First-principles data

MnFe<sub>2</sub>Ga (Fm-3m), cell parameters taken from MnFe<sub>2</sub>Si by HLE17 => electronic density of states near the Fermi level (within about 0.2 eV) 1.036 states/eV per atom, average v<sub>F</sub> 2.467 10⁵ m/s, DOS spin polarization near E<sub>F</sub> -65.00 %, maximum atom-resolved spin moment 2.921 μ_B
BaSbAs (Amm2), P = 3 GPa by HSEsol (remark: doubtful) => electronic density of states near the Fermi level (within about 0.2 eV) 0.234 states/eV per atom
NbIrIn (P-62m) by r²SCAN => electronic density of states near the Fermi level (within about 0.2 eV) 0.393 states/eV per atom
Mo2Si3C5 (R3m) by HSE06 => electronic density of states near the Fermi level (within about 0.2 eV) 0.283 states/eV per atom